Calculated properties

Within DFT (r2SCAN), Zn$_3$(AsO$_4$)$_2$ (P2$_1$/c) is found to have a shear modulus of 27 GPa and a Young's modulus of 73 GPa. Within DFT (r2SCAN), RbBa$_4$O$_4$ (I4/mmm) is found to have a shear modulus of 13 GPa and a Young's modulus of 29 GPa. Cu$_2$Mg$_8$S$_9$ (P$\bar{3}$1m) was studied in r²SCAN+rVV10, where its shear modulus equals 46 GPa and its Young's modulus equals 116 GPa. Ba8Ta7O24 (P-3m1) was studied in DFT (r2SCAN), where its shear modulus equals 77 GPa and its Young's modulus equals 198 GPa. Within DFT (r2SCAN), Ti$_4$NiCd$_2$ (I4/mmm) is found to have a shear modulus of 49 GPa and a Young's modulus of 126 GPa. WO3 (P63) was studied in DFT (r2SCAN), where its shear modulus equals 49 GPa and its Young's modulus equals 111 GPa. CaCoAs$_2$O$_7$ (P2$_1$/c) was studied in r²SCAN+U, where its shear modulus equals 39 GPa and its Young's modulus equals 102 GPa. alpha-LiFeO2-type LiInO$_2$ was studied in DFT (r2SCAN), where its shear modulus equals 61 GPa and its Young's modulus equals 155 GPa. La$_2$MgAl$_2$O$_7$ (P$\bar{4}$2$_1$m) was studied in DFT (r2SCAN), where its shear modulus equals 51 GPa and its Young's modulus equals 134 GPa. MgNiF$_6$ (R$\bar{3}$) was studied in r²SCAN+rVV10, where its shear modulus equals 42 GPa and its Young's modulus equals 100 GPa. Within r²SCAN+rVV10, Sn$_3$(SO$_4$)$_2$(SeO$_4$)$_4$ (P2$_1$/c) is found to have a shear modulus of 35 GPa and a Young's modulus of 88 GPa. Within DFT (r2SCAN), Zr$_2$O$_3$Se (P2$_1$) is found to have a shear modulus of 46 GPa and a Young's modulus of 123 GPa. Within r²SCAN+D4, ZrTe$_2$ (P6$_3$mc) is found to have a shear modulus of 14 GPa and a Young's modulus of 35 GPa. Within DFT (r2SCAN), MoRe$_2$Al (Fm$\bar{3}$m) is found to have a shear modulus of 114 GPa and a Young's modulus of 302 GPa. Within DFT (r2SCAN), Sc2NiAs (Cmcm) is found to have a shear modulus of 38 GPa and a Young's modulus of 98 GPa. Within r²SCAN+rVV10, InHf$_3$S$_6$ (C2/m) is found to have a shear modulus of 25 GPa and a Young's modulus of 59 GPa. Mn$_2$Co$_2$Ni$_2$SnGe (R$\bar{3}$m) was studied in DFT (r2SCAN), where its shear modulus equals 39 GPa and its Young's modulus equals 108 GPa. Hf$_3$Ti$_2$Si$_3$ (P6$_3$/mcm) was studied in DFT (r2SCAN), where its shear modulus equals 103 GPa and its Young's modulus equals 252 GPa. Within DFT (r2SCAN), SrGdO$_2$F (Pnma) is found to have a shear modulus of 44 GPa and a Young's modulus of 113 GPa. EuRhAsF (P4/nmm) was studied in DFT (r2SCAN), where its shear modulus equals 44 GPa and its Young's modulus equals 112 GPa. spinel MgMn$_2$O$_4$ (I4$_1$/amd) was studied in DFT (r2SCAN), where its shear modulus equals 59 GPa and its Young's modulus equals 156 GPa. Within DFT (r2SCAN), Ag$_2$GaBO$_4$ (I$\bar{4}$) is found to have a shear modulus of 34 GPa and a Young's modulus of 94 GPa. Cs$_4$KAu$_4$Br (P4/mmm) was studied in r²SCAN+rVV10, where its shear modulus equals 11 GPa and its Young's modulus equals 26 GPa. Ni$_3$Pd$_2$Ag (P$\bar{1}$) was studied in DFT (r2SCAN), where its shear modulus equals 36 GPa and its Young's modulus equals 100 GPa.